First-principles data

Experiment gives ZrC (Fm-3m) a mean surface energy of 0.9 J/m². Within LDA, B1 zirconium carbide(001) surface (14.1 Å film) (remark: doubtful: it includes the strain energy of another functional's geometry) is found to have an E_surf of 2.03 J m⁻².
Within MACE-MPA-0 (machine-learned potential), the (11-20) surface of AgGaO2 (P3m1) (7.7 Å film) is found to have an E_surf of -0.22 J m⁻².
Within PBE, HfPdSi(001) surface (Pnma) (7.6 Å film) is found to have an E_surf of 2.30 J m⁻².
When the (001) surface of NaBr (Fm-3m) is measured, the surface energy is 0.178 J/m² ((001) face, extrapolated to 0 K, cleavage or contact angle). The (001) surface of rock-salt NaBr (Fm-3m) (11.8 Å film) was studied in PBEsol, where its E_surf equals 0.14 J m⁻².
In₂Ga₃As₄Sb(112̄0) surface (R3m) (4.2 Å film) was studied in LDA (remark: doubtful: it includes the strain energy of another functional's geometry), where its E_surf equals 0.54 J m⁻².
Within MACE-MPA-0 (machine-learned potential), In₂GaAlP₄(010) surface (Cm) (4.0 Å film) is found to have an E_surf of 0.51 J m⁻².
Within LDA, the (001) surface of indium bismuthide (InBi) (P4/nmm) (15.0 Å film) (remark: doubtful: it includes the strain energy of another functional's geometry) is found to have an E_surf of 0.32 J m⁻².
GaAlP₂(112̄0) surface (P3m1) (9.6 Å film) was studied in LDA, where its E_surf equals 0.96 J m⁻².
η-AuSn₄(001) surface (Ccce) (10.0 Å film) was studied in MACE-MPA-0 (machine-learned potential), where its E_surf equals 0.39 J m⁻².
Within LDA, InGaAsSb(112̄0) surface (P3m1) (6.4 Å film) is found to have an E_surf of 0.46 J m⁻².
The (001) surface of zinc metastannate (ZnSnO₃) (C2/m) (18.0 Å film) was studied in PBEsol+D3 (remark: doubtful: it includes the strain energy of another functional's geometry), where its E_surf equals 0.92 J m⁻².
PdNiGe₂(010) surface (P2₁/m) (3.6 Å film) was studied in PET-OMat-S (machine-learned potential), where its E_surf equals 0.91 J m⁻².